Computed values

r²SCAN predicts that Ti dopant on the Si lattice site at the Shockley partial with 90° between its line and Burgers vector in Si (Fd-3m, #227) (Burgers vector 1/6⟨112⟩, line along ⟨110⟩, glide plane (111), core structure: glide set, with the double-period reconstruction, one defect per 15.4 Å of line) (remark: this method missed its lab check) has a dislocation binding energy of the defect with charge 0, positive if attractive of 1.02 eV and a dislocation binding energy of the defect with charge -1, positive if attractive of 1.23 eV.